Calculated properties

Ru(0001) surface with a 1/4 ML p(2×2) oxygen adlayer in hcp hollow sites, O atom (bonded to W, and to Ru of the surface) of intact adsorbed WOCl4, coverage 0.99 per nm² by PBEsol ΔSCF on r2SCAN+rVV10 geometries (remark: not checked against measurements; at best metastable, as a reacted form is lower) -> O 1s binding energy shift relative to O bonded to W in gas-phase WOCl₄ (work function of the adsorbate-free surface added) -2.93 eV
the second intermediate in the aqueous cleavage of the Si-N bond of Si(NH2)2(OH)-NHSiH3 (a cluster model of silicon nitride) by OH⁻, 4 further explicit waters, etchant at 1 mol/L, associative path; at this point: adduct by B3LYP-D4/C-PCM -> Si-N bond distance (bond to the leaving group) 1.748 Å
InF3(01-12), ligand transfer F* + SiHCl(CH3)2 → H* + SiFCl(CH3)2, which hands H to a top In atom (originally bonded to 6 F), 1.17 nm² cell by ωB97M-V//r2SCAN+rVV10 (remark: not checked against measurements; other bonds change too) -> ΔE_rxn (separated reactants → separated products) -0.15 eV, final-state energy before desorption, relative to the separated reactants -1.05 eV, E_des(product) 0.90 eV
GaN/SiO₂ heterostructure formed on the polar surfaces of GaN, Ga atom (bonded to 3 N at 1.98 to 2.02 Å; 3.0 Å from the defect's centre; 0.6 Å into the GaN from the interface at the Ga face (0001) of GaN) at an O vacancy with added F (charge 0; spin moment 1 μB; 1.0 Å into the amorphous SiO2 from the interface at the Ga face (0001) of GaN) in a stack by HSE06 ΔSCF (remark: atoms' shifts narrowly missed their lab check; one small model of the interface; the mean of any spin-split line) -> ΔEB(Ga 2p) relative to the same atom in the defect-free system -1.00 eV
non-crystalline In–Ga–Zn oxide with [In]:[Ga]:[Zn] = 3:1:1, O atom (bonded to 1 In and 2 Ga; to 2 In and 2 Ga without the defect; 3.23 Å from the defect) at an O vacancy (charge 0; the missing O was bonded to 2 In and 1 Ga; nearest metals In at 1.4 Å, Ga at 1.8 Å, In at 2.9 Å, In at 3.3 Å and Zn at 3.5 Å) by r²SCAN (remark: such values missed their lab check; a learned potential made the glass; includes a lasting rearrangement of the glass) -> ¹⁷O quadrupole coupling C_Q (eQV_zz/h) 5.16 MHz, asymmetry ηQ of the quadrupole coupling tensor 0.22
gas-phase protolysis Ir(MeCp)(chd) + HBr → Ir(chd)Br + MeCpH, MeCpH: 1-methylcyclopentadiene, chd: 1,3-cyclohexadiene by ωB97X-D3(BJ) -> ΔSr(T = 298 K, P = 1 bar) 51.0 J/(mol K), ΣZPE(products) − ΣZPE(reactants) 8.5 kJ/mol
bare β-Si3N4(0001), C atom (bonded to 3 H and C; 1.9 Å above the adsorbate-free surface's top heavy atom) of intact adsorbed Si(OEt)4, coverage 0.67 per nm² by PBEsol ΔSCF on r2SCAN+rVV10 geometries (remark: its lab check passed, but had no case like this; the surface is metastable, as it has a lower form; partly dissociated, with a bond stretched by over 18%) -> binding energy Eb of the carbon 1s level with respect to the vacuum level of the surface without adsorbates (calibrated to one measured line) 290.95 eV
the aqueous cleavage of the Si-Si bond of SiH2-Si on an edge of a ten-atom cage cut from silicon and capped with H, as on a (100) face (a cluster model of silicon) by HF, 3 further explicit waters, etchant at 1 mol/L, associative path by ωB97M-V/SMD//B3LYP-D4 (remark: this method missed its lab check; no saddle was found, so a constrained structure stands in for it) -> ΔG‡ of TS2 (Si–Si scission, 25 °C) measured from the separated reactants 94.0 kJ/mol